Simulation summary

ScSb3Te6 (R-3m) by r²SCAN+rVV10 => ΔE_f -0.4 eV atom⁻¹
phenakite-type Li2BeF4, (11-20) face, outermost layer a half layer of F, subsurface 2 F and Li2Be by r2SCAN meta-GGA => energy of occupied surface states above the valence band maximum 0.61 eV, half the trace of the surface stress tensor (tensile positive) 0.3 N/m